With r²SCAN+rVV10, we obtain for a free-standing (112) film of 4 cation layers cut from tetragonal (P42/nmc) ZrO2 (indexed on a 3.6 × 3.6 × 5.2 Å cell, bare) (remark: not checked against measurements) an energy of the crystal that it was cut from relative to the bulk monoclinic (P21/c) phase of 60.9 meV per cation. Calculations on a free-standing (001) film of 6 cation layers cut from polar orthorhombic (Pca21) Hf0.5Zr0.5O2 (polar axis c, Hf and Zr in alternate planes, 1×2 cell, with 1 × (OH⁻ added on the positive face and H⁺ added on the negative face) per 53 Å² cell) with HSE06 on r²SCAN+rVV10 geometries (remark: not checked against measurements) yield an energy of the crystal that it was cut from relative to the bulk monoclinic (P21/c) phase of 67.1 meV per cation. With HSE06 on r²SCAN+rVV10 geometries, we obtain for a free-standing (111) film of 2 cation layers cut from polar orthorhombic (Pca21) HfO2 (polar axis c, in-plane lattice relaxed, with areas as cut, bare, faces named by its polarization as cut) (remark: not checked against measurements) an energy of the crystal that it was cut from relative to the bulk monoclinic (P21/c) phase of 72.4 meV per cation.